| Formula | Space group | Case | Functional | Remark | Result |
|---|---|---|---|---|---|
| 3C-SiC | F-43m | interstitial C, 3C polytype, charge 0, spin 1, about D2d symmetry, nucleus: Si with 4 C at 1.78 to 1.89 Å, 1.78 Å from the atom with the most spin, mean of 4 alike | r2SCAN on HSE06 geometries | the isotropic part lacks core polarization | ²⁹Si isotropic hf coupling (Axx + Ayy + Azz)/3 -49.5 MHz; axial spin-dipolar term b of the ²⁹Si A-tensor (A∥ = a_iso + 2b) -4.01 MHz |
| V_O with 2 added H near the a-Al2O3/a-InGa3Zn2O8 interface | - | a-InGa3Zn2O8 side of interface 2, d = 0.8 Å | r2SCAN | one site in one model; a lower structure may be missing; an unsure charge correction; not checked against measurements | binding energy against dissociation into 2 free H atoms (positive = bound), with charge +2 conserved 5.12 eV |
| one Co atom on free-standing pristine monolayer h-BN, at 4% biaxial tension | - | at the transition state for passing through | r2SCAN+rVV10 | - | d⊥ from the sheet mid-plane 0.37 Å; Bader charge of Co 0.35 e; Hirshfeld atomic spin moment, Co 1.01 μB; total spin moment M_tot 1 μB; minimum Co–B distance 1.78 Å; minimum Co–N distance 1.81 Å |
| Si vacancy near the interface of SiO2 on Si(001) under 1.5% biaxial compression | - | 2.1 Å deep on the Si side of interface 1, 4 Si bonds at the site | r2SCAN | one site in one model; one charge is only metastable; not converged with the cell's size; the same calculation in HSE06 missed its lab check | energy of the +2/+1 charge transition level above the valence-band maximum of silicon -0.69 eV |
| anatase (titanium dioxide) | - | substitutional Al impurity at the Ti site paired with an O vacancy (Al_Ti–V_O), charge +2, spin 1/2, about C1 symmetry, nucleus: O with 3 Ti at 1.93 to 1.99 Å, 2.71 Å from the atom with the most spin | DD-PBE0 on HSE06 geometries | the defect's images may have set the spin's place | isotropic ¹⁷O HFCC -8.41 MHz; oxygen-17 anisotropic hyperfine constant b, defined by A∥ = a + 2b -7.69 MHz; CQ(¹⁷O) -1.13 MHz; Voronoi spin population of the atom 0.045 electrons |
| O interstitial near the amorphous HfO2/amorphous SiO2 interface | - | 2.2 Å into the amorphous SiO2 from interface 2, bonded to 1 O + 1 Si at charge 0, bonded to 1 Hf + 1 Si at charge -2 | HSE06 | one site in one model; includes a wider rearrangement of the stack; not converged with the cell's size; this method missed its lab check | (0/-2) charge transition level above the a-HfO2 VBM 1.45 eV; EC − Et (0/-2, a-HfO2) 4.10 eV; (0/-2) charge transition level above the a-SiO2 VBM 1.95 eV; EC − Et (0/-2, a-SiO2) 5.53 eV |
| amorphous In-Ga-Zn-O (In:Ga:Zn = 5:1:6) | - | O atom (neighbours Zn at 1.95 Å (which has 4 O), Zn at 1.98 Å (4 O), Zn at 1.99 Å (3 O), Zn at 2.00 Å (4 O); 2.34 Å from the defect) at an O vacancy (charge 0; the missing O was bonded to 1 In and 3 Zn; nearest metals In at 1.5 Å, Zn at 1.8 Å, Zn at 1.9 Å, Zn at 2.6 Å and Zn at 3.0 Å), 1 eV broadening, energies calibrated against the measured ZnO peak | LAK with a full core hole on r2SCAN geometries | such values missed their lab check; a learned potential made the glass | O K-edge absorption threshold (taken at a cross-section of 0.25 Mb) 531.66 eV; O K-edge XAS intensity-weighted average energy (IWAE, 528–548 eV) 538.42 eV; O K-edge XAS peak position (1st of 2 peaks) 535.9 eV; photon energy of O K-edge absorption peak 2 of 2 540.9 eV |
| bare Cu(111) slab | - | reaction SiH3(NiPr2) → C6H16NSi* + H* (by C-H scission; SiH3(NiPr2) = (diisopropylamino)silane) at a full inhibitor layer of aniline (bound by aniline → C6H6N* + ½ H2; 5.4 per nm²), in-plane cell area 1.48 nm², pressure of the gas 10 Pa | transition-state theory on rev-vdW-DF2//r2SCAN+rVV10 | not checked against measurements; a surface atom is drawn up, over an unknown barrier; from a constrained structure, not a true saddle; with estimated vibrations | Arrhenius parameter Ea for the rate constant from the adsorbed state at 250 °C 3.15 eV; log10 of the forward rate constant from the adsorbed state (s⁻¹) at 250 °C -18.0; log10 of the reaction probability per impingement at T = 250 °C -32.9 |
| magnesium oxide (MgO) | - | substitutional F impurity at the O site paired with a substitutional N impurity at the O site (F_O–N_O), lowest-energy configuration for each charge state | DD-r2SCAN | not checked against measurements | lowest eigenvalue of the elastic dipole tensor in charge state 0 (positive for lattice expansion) 5.5 eV; median of the three elastic dipole tensor eigenvalues for the defect with charge 0 (positive when the crystal tends to expand) 5.7 eV; largest principal value of the elastic dipole tensor in charge state 0 (positive for lattice expansion) 6.1 eV |
| CaCu2Si2 | I4/mmm, no. 139 | Fuchs–Sondheimer p = 0, no grain-boundary scattering, averaged over orientations | r2SCAN + a Boltzmann size-effect model | not checked against measurements; its bulk resistivity comes from a calculation that missed its lab check | resistivity at 295 K for a film thickness of 5 nm 20.0 μΩ-cm; resistivity at 295 K for a film thickness of 10 nm 14.6 μΩ-cm; resistivity at 295 K for a film thickness of 20 nm 11.6 μΩ-cm; resistivity at 295 K for a film thickness of 50 nm 9.69 μΩ-cm |
| non-crystalline HfO2 with 6.7 surface OH groups per square nanometer | - | reaction AlMe3 → AlMe2* + Me* (AlMe3 = trimethylaluminium), slab cell with a surface area of 1.19 nm² | optB88-vdW//r2SCAN+rVV10 | r2SCAN+rVV10 missed its lab check on barriers; one patch of a glass that a learned potential made | reaction barrier from the adsorbed state 0.61 eV; transition-state level, with the zero of energy at the separated reactants -0.98 eV |
| gas-phase ion-pair formation e⁻ + Mo(cod) → Mo⁻ + cod⁺ + e⁻ | - | cod: 1,5-cyclooctadiene | B2GP-PLYP-D3(BJ)//ωB97X-D3(BJ) | not checked against measurements | thermochemical threshold at 0 K 9.98 eV |
| O2* dissociation to 2 O* on Rh(111) pre-covered with 11.9 O atoms/nm² | - | lateral cell area: 1.01 nm² | rev-vdW-DF2 | this method missed its lab check on clean surfaces' barriers | transition-state energy relative to the adsorbed reactant 0.38 eV; reverse reaction barrier with respect to separately adsorbed products 1.84 eV; ΔΔE_TS (covered − clean, each vs. gas phase) 1.66 eV |
| amorphous In-Ga-Zn oxide (In:Ga:Zn = 4:1:1) | - | O atom (bonded to 3 In and 1 Zn; 3.61 Å from the defect) at interstitial H (charge +1; as a hydroxyl; nearest metals Zn at 2.4 Å, In at 2.5 Å, In at 2.6 Å, In at 2.7 Å and In at 2.7 Å) | r2SCAN | not checked against measurements; a learned potential made the glass; without the cell's charged background, about 0.2 eV higher per unit of positive charge; with the core hole its sign may differ | initial-state O 1s core-level binding energy shift relative to the O average in the defect-free film 0.36 eV; initial-state chemical shift of the O 1s XPS binding energy from the same atom's defect-free value -0.07 eV |
| gas-phase dissociative ionization e⁻ + BMe2(OSiH3) → BMe2⁺ + SiH3O + 2 e⁻ | - | - | ωB97M-V//ωB97X-D3(BJ) | not checked against measurements | thermochemical threshold at 0 K 12.32 eV |
| a free-standing (10-10) film of 7 cation layers cut from α (corundum, R-3c) Ga2O3 | - | indexed on a 5.0 × 5.0 × 13.4 Å cell, bare | r2SCAN+rVV10 | not checked against measurements | effective coordination number in cation layer 1 from the surface, averaged over both faces 3.8; effective coordination number in cation layer 2 from the surface, averaged over both faces 5.1; effective coordination number in cation layer 3 from the surface, averaged over both faces 5.5; effective coordination number in cation layer 4 from the surface, averaged over both faces 5.3 |